Computed values

1. monoclinic ZrO2, germanium substituting for zirconium adjacent to germanium substituting for zirconium, global-minimum configuration found for each charge state: HSE06 (remark: not checked against measurements) change in formation energy at a hydrostatic volume change of -1.5% (charge 0) -97 meV, change in formation energy at a hydrostatic volume change of +1.5% (charge 0) 92 meV, change in formation energy at -2% biaxial strain in the (001) plane (charge 0) -780 meV, change in formation energy at +2% biaxial strain in the (001) plane (charge 0) 463 meV, change in formation energy at -1% strain under uniaxial stress along [100] (charge 0) -61 meV, change in formation energy at +1% strain under uniaxial stress along [100] (charge 0) 65 meV
2. zinc-blende GaP [F-43m], Sn on P's site, in its lowest form at each charge: HSE06 (remark: the spin is unsure; not checked against measurements) change in formation energy at a hydrostatic volume change of -1.5% (charge +1, Fermi level at the valence band top) 139 meV, change in formation energy at a hydrostatic volume change of +1.5% (charge +1, Fermi level at the valence band top) -136 meV, change in formation energy at -2% biaxial strain in the (001) plane in the most favourable orientation (charge +1, Fermi level at the valence band top) 172 meV, change in formation energy at +2% biaxial strain in the (001) plane in the most favourable orientation (charge +1, Fermi level at the valence band top) -129 meV, change in formation energy at -1% strain under uniaxial stress along [110] in the most favourable orientation (charge +1, Fermi level at the valence band top) 84 meV, change in formation energy at +1% strain under uniaxial stress along [110] in the most favourable orientation (charge +1, Fermi level at the valence band top) -57 meV
3. rhombohedral AlLaO3 [R-3c, #167], oxygen vacancy adjacent to magnesium substituting for aluminum, global-minimum configuration found for each charge state: HSE06 (remark: rough, as the host's stress is far from linear; the supercell may bias an open shell's anisotropy; not checked against measurements) change in formation energy at a hydrostatic volume change of -1.5% (charge 0) 85 meV, change in formation energy at a hydrostatic volume change of +1.5% (charge 0) -92 meV, change in formation energy at +2% biaxial strain in the (001) plane (charge 0) -241 meV, change in formation energy at -1% strain under uniaxial stress along [100] in the most favourable orientation (charge 0) -1 meV, change in formation energy at +1% strain under uniaxial stress along [100] in the most favourable orientation (charge 0) -52 meV
4. hexagonal La2O3 [P-3m1, #164], nitrogen substituting for oxygen adjacent to hafnium substituting for lanthanum, global-minimum configuration found for each charge state: HSE06 (remark: the supercell may bias an open shell's anisotropy; not checked against measurements) change in formation energy at a hydrostatic volume change of -1.5% (charge -1, Fermi level at the valence band top) -26 meV, change in formation energy at a hydrostatic volume change of +1.5% (charge -1, Fermi level at the valence band top) 5 meV, change in formation energy at -2% biaxial strain in the (001) plane (charge -1, Fermi level at the valence band top) -63 meV, change in formation energy at +2% biaxial strain in the (001) plane (charge -1, Fermi level at the valence band top) -109 meV, change in formation energy at -1% strain under uniaxial stress along [100] in the most favourable orientation (charge -1, Fermi level at the valence band top) -70 meV, change in formation energy at +1% strain under uniaxial stress along [100] in the most favourable orientation (charge -1, Fermi level at the valence band top) -87 meV
5. α-quartz SiO2 [P3221], C on Si's site next to Zr on Si's site, in its lowest form at each charge: HSE06 (remark: the supercell may bias an open shell's anisotropy; not checked against measurements) change in formation energy at a hydrostatic volume change of -1.5% (charge +1, Fermi level at the valence band top) 53 meV, change in formation energy at a hydrostatic volume change of +1.5% (charge +1, Fermi level at the valence band top) -48 meV, change in formation energy at -2% biaxial strain in the (001) plane (charge +1, Fermi level at the valence band top) 172 meV, change in formation energy at +2% biaxial strain in the (001) plane (charge +1, Fermi level at the valence band top) -185 meV, change in formation energy at -1% strain under uniaxial stress along [100] in the most favourable orientation (charge +1, Fermi level at the valence band top) 28 meV, change in formation energy at +1% strain under uniaxial stress along [100] in the most favourable orientation (charge +1, Fermi level at the valence band top) -42 meV
6. Nb [Im-3m, #229], hafnium on a lattice site: PBEsol (remark: this method makes the host too soft in shear; a doubtful electronic state; this method missed its lab check) change in formation energy at a hydrostatic volume change of -1.5% 59 meV, change in formation energy at a hydrostatic volume change of +1.5% -59 meV, change in formation energy at -1% strain under uniaxial stress along [100] 12 meV, change in formation energy at +1% strain under uniaxial stress along [100] -12 meV
7. alpha-Ti, rhodium on a lattice site: PBEsol (remark: this method missed its lab check) change in formation energy at a hydrostatic volume change of -1.5% -60 meV, change in formation energy at a hydrostatic volume change of +1.5% 59 meV, change in formation energy at -2% biaxial strain in the (001) plane -88 meV, change in formation energy at +2% biaxial strain in the (001) plane 29 meV, change in formation energy at -1% strain under uniaxial stress along [100] -27 meV
8. cubic diamond (C), nitrogen on a lattice site adjacent to aluminum on a lattice site, global-minimum configuration found for each charge state: HSE06 change in formation energy at a hydrostatic volume change of -1.5% (charge -1, Fermi level at the valence band top) 501 meV, change in formation energy at a hydrostatic volume change of +1.5% (charge -1, Fermi level at the valence band top) -493 meV, change in formation energy at -2% biaxial strain in the (001) plane in the most favourable orientation (charge -1, Fermi level at the valence band top) 755 meV, change in formation energy at +2% biaxial strain in the (001) plane in the most favourable orientation (charge -1, Fermi level at the valence band top) -1547 meV, change in formation energy at -1% strain under uniaxial stress along [110] in the most favourable orientation (charge -1, Fermi level at the valence band top) 165 meV, change in formation energy at +1% strain under uniaxial stress along [110] in the most favourable orientation (charge -1, Fermi level at the valence band top) -465 meV
9. rutile SnO2, aluminum substituting for tin adjacent to aluminum substituting for tin, global-minimum configuration found for each charge state: HSE06 (remark: the supercell may bias an open shell's anisotropy; not checked against measurements) change in formation energy at a hydrostatic volume change of -1.5% (charge 0) -264 meV, change in formation energy at a hydrostatic volume change of +1.5% (charge 0) 239 meV, change in formation energy at -2% biaxial strain in the (001) plane (charge 0) -346 meV, change in formation energy at +2% biaxial strain in the (001) plane (charge 0) 206 meV, change in formation energy at -1% strain under uniaxial stress along [100] in the most favourable orientation (charge 0) -33 meV, change in formation energy at +1% strain under uniaxial stress along [100] in the most favourable orientation (charge 0) 26 meV
10. zinc-blende AlAs [F-43m], Ti on Al's site, in its lowest form at each charge: HSE06 (remark: not checked against measurements) change in formation energy at a hydrostatic volume change of -1.5% (charge -1, Fermi level at the valence band top) 66 meV, change in formation energy at a hydrostatic volume change of +1.5% (charge -1, Fermi level at the valence band top) -67 meV, change in formation energy at -2% biaxial strain in the (001) plane in the most favourable orientation (charge -1, Fermi level at the valence band top) 4 meV, change in formation energy at +2% biaxial strain in the (001) plane in the most favourable orientation (charge -1, Fermi level at the valence band top) -233 meV, change in formation energy at -1% strain under uniaxial stress along [110] in the most favourable orientation (charge -1, Fermi level at the valence band top) -41 meV, change in formation energy at +1% strain under uniaxial stress along [110] in the most favourable orientation (charge -1, Fermi level at the valence band top) -56 meV
11. diamond cubic Si [Fd-3m], Ga on Si's site next to interstitial Cr, in its lowest form at each charge: HSE06 change in formation energy at a hydrostatic volume change of -1.5% (charge 0) 105 meV, change in formation energy at a hydrostatic volume change of +1.5% (charge 0) -102 meV, change in formation energy at -2% biaxial strain in the (001) plane in the most favourable orientation (charge 0) 171 meV, change in formation energy at +2% biaxial strain in the (001) plane in the most favourable orientation (charge 0) -176 meV, change in formation energy at -1% strain under uniaxial stress along [110] in the most favourable orientation (charge 0) 37 meV, change in formation energy at +1% strain under uniaxial stress along [110] in the most favourable orientation (charge 0) -44 meV
12. diamond-cubic Ge [Fd-3m], Ir on Ge's site, in its lowest form at each charge: HSE06 (remark: the spin is unsure) change in formation energy at a hydrostatic volume change of -1.5% (charge -1, Fermi level at the valence band top) -27 meV, change in formation energy at a hydrostatic volume change of +1.5% (charge -1, Fermi level at the valence band top) 24 meV, change in formation energy at -2% biaxial strain in the (001) plane in the most favourable orientation (charge -1, Fermi level at the valence band top) -346 meV, change in formation energy at +2% biaxial strain in the (001) plane in the most favourable orientation (charge -1, Fermi level at the valence band top) -281 meV, change in formation energy at -1% strain under uniaxial stress along [110] in the most favourable orientation (charge -1, Fermi level at the valence band top) -126 meV, change in formation energy at +1% strain under uniaxial stress along [110] in the most favourable orientation (charge -1, Fermi level at the valence band top) -145 meV
13. c-BAs, interstitial hydrogen adjacent to beryllium substituting for boron, global-minimum configuration found for each charge state: HSE06 (remark: not checked against measurements) change in formation energy at a hydrostatic volume change of -1.5% (charge 0) 128 meV, change in formation energy at a hydrostatic volume change of +1.5% (charge 0) -130 meV, change in formation energy at -2% biaxial strain in the (001) plane in the most favourable orientation (charge 0) 240 meV, change in formation energy at +2% biaxial strain in the (001) plane in the most favourable orientation (charge 0) -285 meV, change in formation energy at -1% strain under uniaxial stress along [110] in the most favourable orientation (charge 0) 46 meV, change in formation energy at +1% strain under uniaxial stress along [110] in the most favourable orientation (charge 0) -72 meV
14. α-GaN, manganese substituting for gallium adjacent to germanium substituting for gallium, global-minimum configuration found for each charge state: HSE06 (remark: not checked against measurements) change in formation energy at a hydrostatic volume change of -1.5% (charge +1, Fermi level at the valence band top) 8 meV, change in formation energy at a hydrostatic volume change of +1.5% (charge +1, Fermi level at the valence band top) -8 meV, change in formation energy at +2% biaxial strain in the (001) plane (charge +1, Fermi level at the valence band top) -72 meV, change in formation energy at -1% strain under uniaxial stress along [100] in the most favourable orientation (charge +1, Fermi level at the valence band top) 60 meV, change in formation energy at +1% strain under uniaxial stress along [100] in the most favourable orientation (charge +1, Fermi level at the valence band top) -8 meV
15. cubic Y2O3 [Ia-3], F on O's site next to Hf on Y's site, in its lowest form at each charge: HSE06 (remark: the pair may not be bound; not checked against measurements) change in formation energy at a hydrostatic volume change of -1.5% (charge +2, Fermi level at the valence band top) -67 meV, change in formation energy at a hydrostatic volume change of +1.5% (charge +2, Fermi level at the valence band top) 62 meV, change in formation energy at -2% biaxial strain in the (001) plane in the most favourable orientation (charge +2, Fermi level at the valence band top) -55 meV, change in formation energy at +2% biaxial strain in the (001) plane in the most favourable orientation (charge +2, Fermi level at the valence band top) 168 meV, change in formation energy at -1% strain under uniaxial stress along [110] in the most favourable orientation (charge +2, Fermi level at the valence band top) -12 meV, change in formation energy at +1% strain under uniaxial stress along [110] in the most favourable orientation (charge +2, Fermi level at the valence band top) 21 meV
16. zircon-type ZrSiO4, phosphorus substituting for silicon adjacent to fluorine substituting for oxygen, global-minimum configuration found for each charge state: HSE06 (remark: the pair may not be bound; not checked against measurements) change in formation energy at a hydrostatic volume change of -1.5% (charge +2, Fermi level at the valence band top) 33 meV, change in formation energy at a hydrostatic volume change of +1.5% (charge +2, Fermi level at the valence band top) -37 meV, change in formation energy at -2% biaxial strain in the (001) plane (charge +2, Fermi level at the valence band top) 73 meV, change in formation energy at +2% biaxial strain in the (001) plane (charge +2, Fermi level at the valence band top) -77 meV, change in formation energy at -1% strain under uniaxial stress along [100] in the most favourable orientation (charge +2, Fermi level at the valence band top) -9 meV, change in formation energy at +1% strain under uniaxial stress along [100] in the most favourable orientation (charge +2, Fermi level at the valence band top) -49 meV
17. HfSiO4 [I41/amd], N on O's site next to N on O's site, in its lowest form at each charge: HSE06 (remark: not checked against measurements) change in formation energy at a hydrostatic volume change of -1.5% (charge 0) 32 meV, change in formation energy at a hydrostatic volume change of +1.5% (charge 0) -42 meV, change in formation energy at -2% biaxial strain in the (001) plane (charge 0) -89 meV, change in formation energy at +2% biaxial strain in the (001) plane (charge 0) 36 meV, change in formation energy at -1% strain under uniaxial stress along [100] in the most favourable orientation (charge 0) -46 meV, change in formation energy at +1% strain under uniaxial stress along [100] in the most favourable orientation (charge 0) -12 meV
18. α-Al2O3 [R-3c, #167], yttrium substituting for aluminum adjacent to calcium substituting for aluminum, global-minimum configuration found for each charge state: HSE06 (remark: the supercell may bias an open shell's anisotropy; not checked against measurements) change in formation energy at a hydrostatic volume change of -1.5% (charge 0) 588 meV, change in formation energy at a hydrostatic volume change of +1.5% (charge 0) -581 meV, change in formation energy at -2% biaxial strain in the (001) plane (charge 0) 1574 meV, change in formation energy at +2% biaxial strain in the (001) plane (charge 0) -1540 meV, change in formation energy at -1% strain under uniaxial stress along [100] in the most favourable orientation (charge 0) 240 meV, change in formation energy at +1% strain under uniaxial stress along [100] in the most favourable orientation (charge 0) -313 meV
19. fluorite CaF2, calcium vacancy adjacent to yttrium substituting for calcium, global-minimum configuration found for each charge state: HSE06 (remark: the supercell may bias an open shell's anisotropy; not checked against measurements) change in formation energy at a hydrostatic volume change of -1.5% (charge 0) 43 meV, change in formation energy at a hydrostatic volume change of +1.5% (charge 0) -54 meV, change in formation energy at -2% biaxial strain in the (001) plane in the most favourable orientation (charge 0) -5 meV, change in formation energy at +2% biaxial strain in the (001) plane in the most favourable orientation (charge 0) -241 meV, change in formation energy at -1% strain under uniaxial stress along [110] in the most favourable orientation (charge 0) 1 meV, change in formation energy at +1% strain under uniaxial stress along [110] in the most favourable orientation (charge 0) -28 meV
20. m-HfO2, sulfur substituting for oxygen adjacent to sulfur substituting for oxygen, global-minimum configuration found for each charge state: HSE06 (remark: the supercell may bias an open shell's anisotropy; not checked against measurements) change in formation energy at a hydrostatic volume change of -1.5% (charge -1, Fermi level at the valence band top) 217 meV, change in formation energy at a hydrostatic volume change of +1.5% (charge -1, Fermi level at the valence band top) -219 meV, change in formation energy at -2% biaxial strain in the (001) plane (charge -1, Fermi level at the valence band top) 1140 meV, change in formation energy at +2% biaxial strain in the (001) plane (charge -1, Fermi level at the valence band top) -1044 meV, change in formation energy at -1% strain under uniaxial stress along [100] (charge -1, Fermi level at the valence band top) 106 meV, change in formation energy at +1% strain under uniaxial stress along [100] (charge -1, Fermi level at the valence band top) -117 meV
21. beta-Ga2O3, zirconium substituting for gallium adjacent to iron substituting for gallium, global-minimum configuration found for each charge state: HSE06 (remark: the supercell may bias an open shell's anisotropy; not checked against measurements) change in formation energy at a hydrostatic volume change of -1.5% (charge 0) 220 meV, change in formation energy at a hydrostatic volume change of +1.5% (charge 0) -216 meV, change in formation energy at -2% biaxial strain in the (001) plane (charge 0) 347 meV, change in formation energy at +2% biaxial strain in the (001) plane (charge 0) -386 meV, change in formation energy at -1% strain under uniaxial stress along [100] (charge 0) 45 meV, change in formation energy at +1% strain under uniaxial stress along [100] (charge 0) -44 meV